Simulation summary

According to r2SCAN, tetragonal HfPdAg [I4mm, no. 107] (ε = +1% along [110], all other strain components zero) has a mean distance to the nearest neighbour of 2.805 Å, a shortest distance from Pd to its first shell of neighbours of 2.788 Å and a longest distance from Pd to its first shell of neighbours of 3.040 Å.

According to r2SCAN, Sn2CrTe2F2 [P-4m2] (+4.5% biaxial strain in the (001) plane, other dimensions held) (remark: not the ground state) has a mean distance to the nearest neighbour of 2.660 Å, a shortest distance from Sn to its first shell of neighbours of 2.557 Å and a longest distance from Sn to its first shell of neighbours of 2.557 Å.